DFT results

Task: estimate the transition-state theory on rev-vdW-DF2//r²SCAN+rVV10 result for the reaction O-H* + SiMe2(nOct)(NMe2) → O-SiMe2(nOct)* + HNMe2 (SiMe2(nOct)(NMe2) = (dimethylamino)dimethyl(octyl)silane) on amorphous HfO₂ with 6.7 OH per 100 Å² of surface (supercell area 2.39 nm², p_gas = 10 Pa) (remark: not checked against measurements; one patch of a glass that a learned potential made).
Answer: Ea,des of the gaseous product at 250 °C (Arrhenius) 0.46 eV and log10(k_des/s⁻¹) of the gaseous product at 250 °C 11.8